Calculated properties

DFT-r2SCAN gives Ni15PtAl4 [P4/mmm] a net magnetic moment of 0.32 μB/atom.